Calculated properties

Q: What does r²SCAN give for NiGaSb in F-43m?
A: The interband ε_2 at 3 eV is 16 and the interband ε_2 at 5 eV is 11.